| Compound | Symmetry | Case | Theory | Remark | Result |
|---|---|---|---|---|---|
| NiCo (11$\bar{2}$0) | P$\bar{6}$m2 | slab thickness = 4.9 Å | BEEF-vdW | - | density of states within about 0.2 eV of the Fermi energy 1.425 states/eV per atom; electron spin polarization in an energy window around E$_{F}$ -71.87 %; largest atomic spin magnetic moment 1.924 Bohr magnetons |
| Ni$_{5}$Co$_{6}$Ir (001) | Immm | slab thickness = 10.4 Å | PBEsol | - | magnetic moment 1.19 μB per atom |
| Sn$_{2}$Zn$_{2}$LaMg$_{2}$ | - | slab cut parallel to the (11$\bar{2}$0) plane, around 9 Å in thickness, indices relative to the ordered structure's axes, outermost Mg exchanged for Li | r2SCAN | - | density of states within about 0.2 eV of the Fermi energy 0.249 states/eV per atom |
| AlLiSi | F$\bar{4}$3m | neutral silicon-on-aluminum antisite (SiAl), 48-atom cell, chemical potentials of the pure elements | optB86b-vdW | doubtful: it includes the strain energy of another functional's geometry | E$_{form}$ 1.17 eV |